DFT results

aminated monoclinic HfO2(001) slab with 3.8 NH2 and 3.8 OH per nm², both in bridge sites, surface Hf atom (bonded to 5 O, and to O of the adsorbate; 1.4 Å below the adsorbate-free surface's top heavy atom) beside reacted CoCp(CO)2 (turned into C7H7CoNO2 (with NH2 from the slab, on Hf)), adsorbate coverage of 0.95 per nm² / r2SCAN on r2SCAN+rVV10 geometries (remark: the surface is metastable, as it has a lower form; other products may be lower; less sure, as electrons probably drifted into a level that the hole pulls down) / Bader charge of Hf (with the core hole, counting its charge): 2.72 e